Hf4SiP (101) [No. 124], t_film = 10.1 Å by MVS → vacuum work function 3.3 eV
SrCa4Ag2 [P21/m] by r2SCAN+SOC → density of states within about 0.4 eV of the Fermi energy 0.799 states/eV per atom
Sr3Bi2 [P-3m1], As substituting for Bi, 1 in 12 by PBEsol → theoretical widest gap in the density of states around E_F 0.224 eV, theoretical E_gap (HOMO-LUMO) 0.224 eV
calcium scandium molybdenum oxide (Ca2ScMoO6) [No. 12], point defect N_O (4-fold site), with 16.7% nitrogen by PBEsol → density of states within about 0.4 eV of the Fermi energy 0.000 states/eV per atom, total spin magnetic moment of the cell 0.000 Bohr magnetons, highest spin moment of any atom 0.000 Bohr magnetons
Cd2HfTiO6 [R3] by WC → m_e* 0.68 m0
Pt2SnBi [P-6m2], (11-20) surface, 4.2 Å film by optB86b-vdW (remark: doubtful: it includes the strain energy of another functional's geometry) → surface energy γ 0.8 J/m²
CrIr [P4/mmm], (101) surface, 8.6 Å film by vdW-DF3-opt1 → surface energy γ 2.8 J/m²
RhNi3, (100) film, about 8 Å thick ({0001} on the underlying hexagonal axes) by r2SCAN → net magnetic moment μ 0.9 μB/atom
Ba2MgPd4Sb3 [P-4m2], neutral Pd vacancy (site 1 of 3), 40-atom cell, from the pure elements by r2SCAN+SOC → formation energy E_f 1.0 eV
intermetallic W2RhCo [No. 139], substitutional vanadium on the tungsten site, 1/16 substitution by HSE06 → density of states within about 0.4 eV of the Fermi energy 0.410 states/eV per atom
rubidium niobium chloride (Rb2NbCl6) [No. 225] by r2SCAN → volume per atom 28 Å^3/atom
osmium telluride (OsTe2), film with its surfaces parallel to the (010) planes, ca. 13 Å thick, outermost tellurium exchanged for selenium by MVS → electron affinity (EA) 4.6 eV